{"compound": "V2SeS3H2", "space_group": "Pm", "method": "HSE06+D3(BJ)", "computed electronic band gap [eV]": 1.46}
{"compound": "Sc4ZrCu", "space_group": "P4/mmm, No. 123", "system": "neutral O interstitial defect (O_i), 24-atom cell, from the pure elements", "method": "LDA", "remark": "doubtful: it includes the strain energy of another functional's geometry", "formation enthalpy [eV]": -6.72}
{"compound": "MgCd2Cl6", "space_group": "C2/m, No. 12", "system": "freestanding sheet, 1 layer", "method": "HSEsol", "ionization potential (IP) [eV]": 8.91}
{"compound": "Ba2MgAu6Al", "system": "film, in (11-20) orientation,, about 10 Å thick (on the ordered crystal's own axes), with Pt for the outermost Au", "method": "GAM", "near-Fermi-level density of states (DOS, window half-width ≈ 0.2 eV) [states/eV per atom]": 0.361}
{"compound": "La3ZnIn2", "space_group": "P-3m1, No. 164", "method": "PBEsol", "near-Fermi-level density of states (DOS, window half-width ≈ 0.4 eV) [states/eV per atom]": 0.891}
{"compound": "Sr3AlO4H", "space_group": "I4/mcm", "system": "neutral Sr vacancy (10-fold site), 36-atom cell, from the pure elements", "method": "vdW-DF2", "remark": "doubtful: it includes the strain energy of another functional's geometry", "formation enthalpy [eV]": 7.88}
{"compound": "MgCdS2", "space_group": "P-4m2, No. 115", "system": "(100) face, 6.1 Å film", "method": "PBEsol", "computed lowest direct band-gap energy E_dir [eV]": 2.196}
{"compound": "BaNi2Al9", "space_group": "P6/mmm, No. 191", "system": "Zn incorporated on the Ni sublattice (ZnNi), 1 in 4", "method": "r2SCAN", "length of lattice vector a [angstrom]": 7.998, "unit cell dimension c [angstrom]": 3.955, "average bond length at the dopant site (9 nearest neighbors) [angstrom]": 2.556, "atomic volume change ΔΩ/Ω_0 [%]": 2.307}
{"compound": "Ti3Br2Cl4", "space_group": "P1, No. 1", "method": "HSE06+D3", "computed electronic band gap [eV]": 1.24}
{"compound": "ZrTa2SiC4", "space_group": "P3m1, No. 156", "system": "Y incorporated on the Zr sublattice (YZr), 1 in 4", "method": "HISS", "near-Fermi-level density of states (DOS, window half-width ≈ 0.4 eV) [states/eV per atom]": 0.289}
{"compound": "RbAgI2", "space_group": "I-4m2, No. 119", "method": "HSE06", "electron effective mass m* [m₀]": 0.27}
{"compound": "Ni2AuZn", "space_group": "I-4m2, No. 119", "method": "r2SCAN", "remark": "doubtful: it includes the strain energy of another functional's geometry", "heat of formation [eV per atom]": -0.04}
{"compound": "Mg5Zn3O8", "space_group": "P2/m, No. 10", "system": "neutral Mg-site vacancy (VMg) (site 2 of 3), 32-atom cell, from the pure elements", "method": "PBEsol", "formation enthalpy [eV]": 8.16}
{"compound": "NbGe2 (niobium digermanide)", "space_group": "P6422, No. 181", "system": "neutral Nb antisite on the Ge site (NbGe), 27-atom cell", "method": "HSE06", "near-Fermi-level density of states (DOS, window half-width ≈ 0.4 eV) [states/eV per atom]": 0.301}
{"compound": "Pt2AuCu5", "space_group": "I4/mmm, No. 139", "system": "Zn incorporated on the Cu sublattice (ZnCu) (next to 8 Cu and 4 Pt), 1 in 20", "method": "vdW-DF2", "near-Fermi-level density of states (DOS, window half-width ≈ 0.4 eV) [states/eV per atom]": 0.344}
{"compound": "RuCu2Al3", "space_group": "P4/mmm, No. 123", "system": "(101) face, 14.2 Å film", "method": "PBEsol", "near-Fermi-level density of states (DOS, window half-width ≈ 0.2 eV) [states/eV per atom]": 0.338}